Computed values

* orthorhombic Zr3InN (Cmcm), (130)-oriented surface, terminated by In over 3 Zr: DFT-r2SCAN mean of the two principal surface stresses (tension positive) 2.1 N/m
* TaNbGaC (P63/mmc), random alloy: DFT-r2SCAN mixing enthalpy ΔH_mix -3.0 meV/atom, enthalpic interaction parameter -0.024 eV per shared site, theoretical density 10.32 g/cm3, relative excess volume V^E/V_Vegard 0.0 %